DFT results

Calculations on La4Se3SAt4 in No. 8 with HSE06+D3(BJ) yield a hole effective mass mh* harmonically averaged over directions of 0.502 m_e, a Hill shear modulus of 11.62 GPa, an isotropic Young's modulus in the Voigt–Reuss–Hill (VRH) scheme of 30.78 GPa, a highest Gamma-point phonon wavenumber of the calculated cell of 252.0 cm^-1, an E_mix (ref. LaSAt and LaSeAt, both R-3m) of 5.271 meV/atom and a Hill-averaged Poisson ratio of 0.325. With MACE-MPA-0 (machine-learned potential), we obtain for MoPt3 intermetallic in No. 166 (remark: without LO-TO splitting) a maximum zone-center phonon frequency (no LO-TO splitting) of 193 cm^-1. With PBEsol, we obtain for Ca6SSe3Te2 in No. 12 a volume of 26.7 Å³/atom. With DD-r²SCANH+SOC, we obtain for Ba3SrAu2O4Br2 in No. 8 a calculated bandgap of 4.46 eV.